Calculated properties

r²SCAN+rVV10 run on Al2B3N5 (space group Cm), C_N defect (site 3 of 5), C doping level: 20% finished: calculated widest gap near the Fermi level = 1.706 eV, calculated gap between filled and empty levels = 0.000 eV